Calculated properties

Task: estimate the r2SCAN result for Mg2TaNb2O8 (space group P-1).
Answer: elastic tensor component C<sub>45</sub> 9.5 GPa, elastic tensor component C<sub>46</sub> 6.3 GPa and elastic tensor component C<sub>56</sub> 4.6 GPa

Q: What does r2SCAN+U give for Fe(SeO<sub>4</sub>)F (space group P-1, #2)?
A: The elastic tensor component C<sub>45</sub> is -11.5 GPa, the elastic tensor component C<sub>46</sub> is -6.9 GPa and the elastic tensor component C<sub>56</sub> is 4.9 GPa.

Q: What does r2SCAN give for Tl<sub>2</sub>Ag<sub>3</sub>(PO<sub>4</sub>)<sub>3</sub> (space group C2/c, #15)?
A: The elastic tensor component C<sub>46</sub> is -1.0 GPa.

Task: estimate the r2SCAN result for vanadium aluminum carbide MAX phase (space group P6<sub>3</sub>/mmc, #194).
Answer: elastic tensor component C<sub>11</sub> 354 GPa, elastic tensor component C<sub>12</sub> 87.6 GPa, elastic tensor component C<sub>13</sub> 111 GPa, elastic tensor component C<sub>33</sub> 347 GPa and elastic tensor component C<sub>44</sub> 158 GPa

Q: What does r2SCAN give for LaYO<sub>3</sub> (lanthanum yttrium oxide) (space group Ibca, #73)?
A: The elastic tensor component C<sub>11</sub> is 185 GPa, the elastic tensor component C<sub>12</sub> is 103 GPa, the elastic tensor component C<sub>13</sub> is 106 GPa, the elastic tensor component C<sub>22</sub> is 191 GPa, the elastic tensor component C<sub>23</sub> is 107 GPa and the elastic tensor component C<sub>33</sub> is 194 GPa.

Task: estimate the r2SCAN result for SrAg<sub>2</sub>ZnSn (space group Imm2, #44).
Answer: elastic tensor component C<sub>44</sub> 19.5 GPa, elastic tensor component C<sub>55</sub> 24.3 GPa and elastic tensor component C<sub>66</sub> 12.2 GPa

Task: estimate the r2SCAN+U result for BiMnSnO<sub>6</sub> (space group Pc, #7).
Answer: elastic tensor component C<sub>11</sub> 193 GPa, elastic tensor component C<sub>12</sub> 126 GPa, elastic tensor component C<sub>13</sub> 159 GPa, elastic tensor component C<sub>22</sub> 190 GPa, elastic tensor component C<sub>23</sub> 156 GPa and elastic tensor component C<sub>33</sub> 337 GPa

Task: estimate the r2SCAN result for NbNiPd<sub>2</sub> (space group Pmmn, #59).
Answer: elastic tensor component C<sub>11</sub> 354 GPa, elastic tensor component C<sub>12</sub> 128 GPa, elastic tensor component C<sub>13</sub> 169 GPa, elastic tensor component C<sub>22</sub> 380 GPa, elastic tensor component C<sub>23</sub> 141 GPa and elastic tensor component C<sub>33</sub> 329 GPa